DFT (LDA) gives BaRhPO6 (space group P312) a highest spin moment of any atom of 0.000 μ_B.
vdW-DF-C09 gives FeBaSO (space group P21/m) a highest spin moment of any atom of 3.133 μ_B.
BEEF-vdW gives MoI3 (space group C2/m) a highest spin moment of any atom of 2.425 μ_B.
DFT (LDA) predicts that Ni2LiIO6 (space group R3) has a highest spin moment of any atom of 1.350 μ_B.